ωB97M-V/SMD//B3LYP-D4 with no outer waters run on Ge(C2O4)2(OH)2²⁻ (aq), octahedral, singlet, ligand bound by 4 carboxyl O; ligand, in any protonation state: oxalate finished: Wiberg bond order, Ge–carboxyl O (minimum) = 0.43, maximum bond order (Wiberg) between Ge and a coordinated carboxyl O = 0.45, Wiberg bond order of the Ge–hydroxide bond = 0.68